DFT results

When crystalline GaSb (F-43m) containing 6.25 Si_Sb impurities per hundred Sb sites (1.1×10²¹ cm⁻³) (periodic array of neutral dopants, at the undoped r2SCAN+rVV10 lattice, no spin-orbit coupling) is calculated with LAK on r²SCAN geometries (remark: not checked against measurements), the position of the L conduction-band minimum relative to E$_{c}$ before doping is 0.132 eV, the change in L-valley energy upon doping, measured from the conduction band edge is -0.013 eV, the E$_{Δ}$ − E$_{CBM}$ (undoped, valley at k = 0.81 k$_{X}$) is 0.467 eV and the change in E$_{valley}$ − E$_{c}$ on doping for the conduction valley at k = 0.81 ΓX is -0.018 eV.